PBE run on Ag2BaS4Sn (space group I222, #23) finished: net spin moment = 0.00 μB per atom